Simulation summary

DFT-LDA run on zirconium niobium oxide Zr3NbO8 (P4/mmm, No. 123), at a pressure of 4.5 GPa (remark: doubtful) finished: density of states within about 0.4 eV of the Fermi level = 0.274 states/eV per atom
GGA-PBEsol run on nickel oxide NiO, 2D sheet, with the lattice vectors of SnO (remark: doubtful) finished: density of states within about 0.4 eV of the Fermi level = 1.052 states/eV per atom, highest zone-centre vibration of the computed cell = 561.8 cm⁻¹, largest spin moment on one atom = 0.575 μB
GGA-PBEsol run on chromium tungsten nitride CrWN2 (P63/mmc, No. 194) (remark: doubtful) finished: density of states within about 0.4 eV of the Fermi level = 0.632 states/eV per atom
GGA-PBEsol run on hafnium zirconium niobium oxide HfZr2NbO8 (P-4m2, No. 115), +1.5% equibiaxial strain in (110) (remark: doubtful) finished: density of states within about 0.4 eV of the Fermi level = 0.254 states/eV per atom
GGA-PBEsol run on Sn2SiGeTe8 (Pmmm) finished: density of states within about 0.4 eV of the Fermi level = 0.755 states/eV per atom
GGA-PBEsol run on Ga3N2P (P3m1, No. 156), +1.2% equibiaxial strain in (0001) finished: density of states within about 0.4 eV of the Fermi level = 0.051 states/eV per atom, energy relative to the unstrained cell = 2.858 meV/atom, mean in-plane stress, positive in tension = 3.135 GPa
GGA-PBE run on TaNb2N3 (C2/m), at 5 GPa finished: density of states within about 0.4 eV of the Fermi level = 0.377 states/eV per atom
GGA-PBEsol run on CaMgCuS3 (P-62c) (remark: doubtful) finished: density of states within about 0.4 eV of the Fermi level = 0.479 states/eV per atom
DFT-LDA run on Ta2Si4C3Ge3 (P3m1, No. 156) finished: density of states within about 0.4 eV of the Fermi level = 0.326 states/eV per atom
rev-vdW-DF2 run on molybdenum rhenium sulfide Mo3ReS8 (Imm2, No. 44), (010)-plane biaxial strain: +2%, cell clamped out of plane finished: density of states within about 0.4 eV of the Fermi level = 0.332 states/eV per atom, energy relative to the unstrained cell = 8.814 meV/atom, mean in-plane stress, positive in tension = 3.969 GPa
rev-vdW-DF2 run on Co3SSe2 (P4/nmm, No. 129), with the lattice vectors of Fe3SSe2 (remark: doubtful) finished: density of states within about 0.4 eV of the Fermi level = 0.991 states/eV per atom, spin polarisation near the Fermi level = 15.40 %
GGA-PBEsol run on W5Mo2N7 (P-6m2) finished: density of states within about 0.4 eV of the Fermi level = 0.520 states/eV per atom